Simulation summary

Co5Ni4Be11 (space group P4/mmm)
functional: r²SCAN
density: 6.16 g/cm³
cohesive energy: 4.52 eV/atom
states at Fermi level: 0.258 per eV per atom